fluorinated wurtzite ZnO(10$\bar{1}$0) with 11.9 F per nm², Cl atom (bonded to 2 Zn of the surface) of reacted HCl (split into Cl (on Zn) and H (on O)), adsorbed at an areal density of 0.75/nm² by r2SCAN+rVV10 (remark: the surface is metastable, as it has a lower form; other products may be lower) -> shortest bond length Cl-Zn (to the surface) 2.28 Å, longest bond length Cl-Zn (to the surface) 2.33 Å, height above the adsorbate-free surface's top heavy atom 0.4 Å